Calculated properties

Formula & Symmetry & Case & Theory & Energy of substitution [eV] \\
\hline
HfMoC & P3m1 & N substituting for C, 1 in 9 & PBE & -1.17 \\